First-principles data

LaPd<sub>4</sub>Al (Cmmm) | DFT-r2SCAN | elastic stiffness C11: 185 GPa | elastic stiffness C12: 96.1 GPa | elastic stiffness C13: 95.6 GPa | elastic stiffness C22: 202 GPa | elastic stiffness C23: 95.3 GPa | elastic stiffness C33: 228 GPa